Simulation summary

SevenNet-0 (machine-learned potential) run on ZrNiCdAl (space group P-6m2) finished: Hill shear modulus = 22.67 GPa, E_VRH = 63.10 GPa, single-crystal elastic constant C11 = 140.2 GPa, single-crystal elastic constant C12 = 110.6 GPa, single-crystal elastic constant C13 = 73.04 GPa, single-crystal elastic constant C33 = 108.9 GPa
PET-OMat-S (machine-learned potential) run on Sc6Co3InGa2 (space group Cmmm) finished: enthalpy of formation = -0.47 eV atom⁻¹
HSE03 run on CoPt8 (space group I4/mmm), +1.5% biaxial strain in the (001) plane, other dimensions held finished: computed band-gap energy = 0.00 eV
r²SCAN run on RbNiBiF6 (space group P3) (remark: doubtful) finished: average electron effective mass = 4.25 mₑ
HSE run on ZrPd3Au2 (space group Cmmm), -1% biaxial strain in the (001) plane finished: computed band-gap energy = 0.00 eV
SCAN0 run on CsZn4P2As (space group P4/mmm) finished: computed band-gap energy = 1.76 eV
rVV10 run on AlInO2Cl2 (space group Pmm2) finished: volume = 17.5 Å³ per atom
optB88-vdW run on Nb (space group Fddd), +1.5% biaxial strain in the (010) plane finished: DOS within ~0.2 eV of EF = 1.133 states/eV per atom, average Fermi velocity = 5.415 10⁵ m/s, direction-averaged in-plane stress σip (positive for tension) = 2.569 GPa
LDA run on clausthalite (PbSe), at 6 GPa finished: computed band-gap energy = 0.00 eV; vs experiment: PbSe (cubic, Fm-3m) at ambient pressure: band gap 0.27 eV (300 K)
HISS+SOC run on Zr4FeCo (space group I422) finished: DOS within ~0.4 eV of EF = 0.571 states/eV per atom
revPBE0+SOC run on MgHfF6 (space group R-3) finished: bulk modulus = 71 GPa
PET-OMat-S (machine-learned potential) run on SrTa2Pt2 (space group I4/mmm) finished: enthalpy of formation = -0.39 eV atom⁻¹